Crystal & Space group & Case & Functional & Remark & Result & observed \\
\hline
CsRbOsO4 & I-4 & - & LDA & - & mean clamped-ion dielectric constant 2.518; long-wavelength index of refraction (isotropic average) 1.587 & - \\
Fr$_5$CuO$_2$Te & #123 & -3% (110) biaxial strain & HSE06 & - & mean atomic volume 39.1 Å³ per atom & - \\
NiPt$_5$Rh$_2$ & #139 & - & MACE-MPA-0 (machine-learned potential) & - & E$_f$ -0.03 eV per atom & - \\
Fe$_2$Pt$_3$ & #139 & fixed Fe$_2$Ni$_3$ cell & GGA-PBEsol & without LO-TO splitting & highest Γ-point phonon frequency 406 cm-1 & - \\
CsRb$_2$At$_3$ & #164 & - & rSCAN & - & hole eff. mass (directional harmonic avg.) 1.043 m_0 & - \\
TiIr7 & Fm-3m & -2% biaxial strain in the (001) plane & r²SCAN & - & average DOS within approximately ±0.2 eV of the Fermi level 0.563 states/eV per atom; energy relative to the unstrained structure 23.83 meV/atom; average of the two in-plane principal stresses (tension taken as positive) -13.93 GPa & - \\
ordered GaAs$_{0.5}$Sb$_{0.5}$ & #8 & uniaxial strain ε = -3% along [100] & CAM-B3LYP & - & computed energy gap 2.97 eV & unstrained GaAs0.5Sb0.5 (alloy, F-43m): band gap 0.81 eV \\
Hf$_2$TaWC$_4$ & #139 & - & LDA & doubtful: it includes the strain energy of another functional's geometry & E$_f$ -0.65 eV per atom & - \\
TiNb$_2$WN$_4$ & #156 & - & HSE06 & - & computed energy gap 0.00 eV & - \\
CsTlSe & #129 & - & GGA-PBEsol & - & computed energy gap 0.96 eV & - \\
BaCdGa3 & F222 & - & HSE06 & - & computed energy gap 0.00 eV & - \\
AuCu$_2$Sn & #119 & - & GGA-PBEsol & - & incompressibility 129 GPa & - \\
Sr$_2$Bi$_2$O$_7$ & #74 & -1% (010) biaxial strain & HSE06 & - & longest Sr bond length in the first coordination shell 2.951 Å; perpendicular strain ε$_⊥$ along the (010) normal 0.887 % & - \\
Hf$_3$Ti$_2$In & #65 & P = 3 GPa & r²SCAN & - & average DOS within approximately ±0.2 eV of the Fermi level 1.111 states/eV per atom & - \\
Ca$_3$S$_2$Te & #164 & - & HSE06 & - & computed smallest direct gap 2.986 eV & - \\
RuPtAl2 & P4/mmm & - & GGA-PBEsol & - & ⟨ρλ⟩ (orientational average) 19.81 10⁻¹⁶ Ω m²; (ρλ)_ab 20.91 10⁻¹⁶ Ω m²; ρλ product along [001] 17.91 10⁻¹⁶ Ω m²; ν$_{VRH}$ 0.279; longitudinal wave speed c$_L$ in a polycrystal 5.856 km s⁻¹; transverse sound velocity v$_t$ of the polycrystalline aggregate 3.241 km s⁻¹ & - \\
Mg2Pd3Sb & P-3m1 & +1.2% biaxial strain in the (0001) plane & HSE06 & without LO-TO splitting & highest Γ-point phonon frequency 257 cm-1 & - \\
AlB$_2$P$_3$ & #156 & P = 8 GPa & PBE0-1/3 & - & mean atomic volume 13.4 Å³ per atom & - \\
ordered Al$_{0.75}$Ga$_{0.25}$P$_{0.5}$As$_{0.5}$ & #38 & uniaxial strain ε = +1.6% along [100] & GFN1-xTB (tight binding) & - & mean atomic volume 21.9 Å³ per atom & - \\
Y$_2$Fe$_2$CSi$_2$ & #12 & P = 1.5 GPa & HISS & - & average DOS within approximately ±0.2 eV of the Fermi level 0.247 states/eV per atom & - \\
Rb$_2$PbZn$_2$S$_4$ & #12 & - & r²SCAN & - & E$_f$ -1.07 eV per atom & - \\
VSSe & #156 & - & rVV10 & without LO-TO splitting & highest Γ-point phonon frequency 387 cm-1 & - \\
Ga2AlNP2 & I-4m2 & +3% uniaxial strain along [001], other dimensions held & r²SCAN & - & average nearest-neighbour interatomic distance 2.216 Å; distance from phosphorus to the closest atom in its first coordination shell 2.335 Å; longest P bond length in the first coordination shell 2.339 Å & - \\
Sn3GeSe4 & Pm & -2.25% uniaxial strain along [010] & rVV10 & - & mean atomic volume 27.8 Å³ per atom & - \\